DFT results

Crystal, Symmetry, Functional, Remark, net magnetization [μB/atom]
LiPrPtSn, "Cmc21, orthorhombic", r2SCAN meta-GGA, 4f moments left out, 0.00
BaIrIn2, "Cmcm, orthorhombic", DFT (PBE), -, 0.00
KNa3Si4, "Cc, monoclinic", r2SCAN meta-GGA, -, 0.00
Li3AgI4, "Pmn21, orthorhombic", r2SCAN+rVV10, -, 0.00
Pr3TiBi5, "P63/mcm, hexagonal", r2SCAN+rVV10, 4f moments left out, 0.00
NaAg2AlF6, "Fm-3m, cubic", DFT (PBE), -, 0.00
BeSe, P63mc, HSEsol, -, 0.00
LaInTe2, "R-3m, rhombohedral", HSE06 hybrid DFT, -, 0.00
RuGa2, P6222, DFT (PBE), -, 0.00
ScTiSi, "P4/nmm, tetragonal", r2SCAN meta-GGA, -, 0.17
K2MgSiS4, "C2, monoclinic", HSEsol, -, 0.00
SrHgF2, R-3m, HSE06 hybrid DFT, -, 0.00
NiB, I41/amd, DFT (PBE), -, 0.00
CuCoMnSe4, "Imma, orthorhombic", r2SCAN meta-GGA, -, 0.44
Fe2TiO6, "P3, trigonal", r2SCAN meta-GGA, -, 0.00
Cu2MgAl2Te5, "C2, monoclinic", r2SCAN meta-GGA, -, 0.00